When neutral antisite Te on the Li sublattice (6-fold site) in Li$_{2}$MnTeO$_{6}$ (C2) (30-site supercell, all Δμ = 0 relative to the elemental phases) is calculated with r²SCAN+rVV10, the formation energy is 6.6 eV.
When a neutral H interstitial defect in ScInGaN$_{3}$ (C2/m) (24-site supercell, all Δμ = 0 relative to the elemental phases) is calculated with PBEsol, the formation energy is 1.6 eV.
We ran HSE06 on a neutral Li interstitial defect in InAl$_{2}$NP$_{2}$ (I$\bar{4}$m2) (30-site supercell, all Δμ = 0 relative to the elemental phases) (remark: doubtful: it includes the strain energy of another functional's geometry) and found that its formation energy is 0.2 eV.
When neutral antisite Mg on the Ni sublattice in Mg$_{2}$Ni$_{3}$B (R$\bar{3}$m) (24-site supercell, all Δμ = 0 relative to the elemental phases) is calculated with HSE06 (remark: doubtful: it includes the strain energy of another functional's geometry), the formation energy is 1.3 eV.
When a neutral native Cl interstitial in La$_{4}$InCl$_{5}$ (P$\bar{1}$) (30-site supercell, all Δμ = 0 relative to the elemental phases) is calculated with LDA (remark: doubtful: it includes the strain energy of another functional's geometry), the formation energy is -3.4 eV.
When neutral antisite P on the Ga sublattice (site 5 of 6) in ordered GaP$_{0.5}$Sb$_{0.5}$ (P1) (24-site supercell, all Δμ = 0 relative to the elemental phases) is calculated with OFR2 (remark: doubtful: it includes the strain energy of another functional's geometry), the formation energy is 2.0 eV.
When a neutral vacancy on the Sb sublattice (site 4 of 5) in In$_{3}$GaAlSb$_{5}$ (Imm2) (30-site supercell, all Δμ = 0 relative to the elemental phases) is calculated with r²SCAN+D3(BJ), the formation energy is 2.8 eV.
When a neutral B vacancy in InGaB2N4 (I-42m) (32-atom cell, from the pure elements) is calculated with r2SCAN, the formation energy is 6.1 eV.